ordered In0.5Ga0.5Se [P3m1, no. 156]; r²SCAN+D4 (remark: doubtful: it includes the strain energy of another functional's geometry); formation energy from the elements -0.64 eV/atom
K2Rb2CdP2 [R3m, no. 160]; SCAN+rVV10; formation energy from the elements -0.43 eV/atom
ZrS2IBr [P-1, no. 2]; DFT-LDA (remark: doubtful: it includes the strain energy of another functional's geometry); formation energy from the elements -1.49 eV/atom
MgNb2Ir3 [P4/mmm, no. 123]; OFR2 (remark: doubtful: it includes the strain energy of another functional's geometry); formation energy from the elements -0.51 eV/atom
RhCo3Ni2 [P3m1, no. 156]; r2SCAN meta-GGA; formation energy from the elements 0.04 eV/atom
TaVMo2O11 [R3m], sheet, 1 layer; r²SCAN+D3(BJ); formation energy from the elements -2.32 eV/atom
TiTaNi2Al4 [Pmm2, no. 25]; HSE06 hybrid DFT; formation energy from the elements -0.35 eV/atom
LaGd5PtMg2 [Amm2, no. 38]; PET-OMat-S (machine-learned potential); formation energy from the elements -0.29 eV/atom
K2NaGaH6 [Fm-3m, no. 225]; PBEsol+D3(BJ); formation energy from the elements -0.22 eV/atom
Rh3Cu [R-3m, no. 166]; DFT-LDA (remark: doubtful: it includes the strain energy of another functional's geometry); formation energy from the elements 0.06 eV/atom
HfCrAs [P-62m, no. 189]; r2SCAN meta-GGA; formation energy from the elements -0.57 eV/atom
TaTiMoPt [I4/mmm, no. 139]; r²SCAN+SOC (remark: doubtful: it includes the strain energy of another functional's geometry); formation energy from the elements -0.55 eV/atom
Nb2WS6 [C2/m]; DFT-LDA (remark: doubtful: it includes the strain energy of another functional's geometry); formation energy from the elements -1.12 eV/atom
MoIr3Al2 [P4/mmm, no. 123]; MACE-MPA-0 (machine-learned potential); formation energy from the elements -0.71 eV/atom
TaTi3Ru4Ni4Pt4 [Immm, no. 71]; r2SCAN meta-GGA; formation energy from the elements -0.57 eV/atom
MgSbSe2I [C2/m, no. 12]; rSCAN (remark: doubtful: it includes the strain energy of another functional's geometry); formation energy from the elements -0.86 eV/atom
Pt2SSe2Te [P2_1, no. 4]; HSE06 hybrid DFT (remark: doubtful: it includes the strain energy of another functional's geometry); formation energy from the elements -0.41 eV/atom
BaCuCrTeS2 [P2_1/m, no. 11]; MS-PBEl (remark: doubtful: it includes the strain energy of another functional's geometry); formation energy from the elements -0.96 eV/atom
VTe5 [Cmcm, no. 63]; BEEF-vdW (remark: doubtful: it includes the strain energy of another functional's geometry); formation energy from the elements -0.10 eV/atom
Al2B5N7 [C2, no. 5]; DFT-LDA; formation energy from the elements -1.44 eV/atom
PtAu3 [R-3m, no. 166]; PET-OMat-S (machine-learned potential); formation energy from the elements 0.00 eV/atom
VTaNbC3 [P3m1, no. 156]; DFT (PBEsol); formation energy from the elements -0.58 eV/atom
CaPdZnGa [R3m, no. 160]; SevenNet-0 (machine-learned potential); formation energy from the elements -0.59 eV/atom
Ta5WAu2 [P-4m2, no. 115]; PET-OMAD-S (machine-learned potential); formation energy from the elements -0.02 eV/atom
W8Cr [I4/mmm]; PET-OMat-S (machine-learned potential); formation energy from the elements 0.04 eV/atom
Hf4Co2SnSb [P-1]; DFT (PBEsol); formation energy from the elements -0.46 eV/atom
Ti6In2O [Fm-3m]; DFT (PBEsol); formation energy from the elements -0.80 eV/atom
Ba4Sr2Ca3 [C2/m]; optB88-vdW (remark: doubtful: it includes the strain energy of another functional's geometry); formation energy from the elements 0.02 eV/atom
La6Co2Pd [P-31m, no. 162]; r2SCAN meta-GGA; formation energy from the elements -0.14 eV/atom
SiGeSb2Se6 [R3, no. 146]; HSE06+D3(BJ); formation energy from the elements -0.32 eV/atom
ordered Mg0.25Zn0.75Rh [R-3m, no. 166]; HSE06 hybrid DFT (remark: doubtful: it includes the strain energy of another functional's geometry); formation energy from the elements -0.56 eV/atom
Zr2TaSe5Te [Cm, no. 8], two-dimensional structure, thickness 1 layer; r²SCAN+D3(BJ)-ATM (remark: doubtful: it includes the strain energy of another functional's geometry); formation energy from the elements -1.17 eV/atom